Simulation summary

According to rev-vdW-DF2//r2SCAN+rVV10, benzenethiol adsorbed on amorphous SiO₂ surface bearing 4.1 OH groups per nm² (surface cell area 1.45 nm²) (remark: not checked against measurements; one patch of a glass that a learned potential made; the slab has a lower form) has an E_ads of the molecule (negative = bound) of -0.90 eV.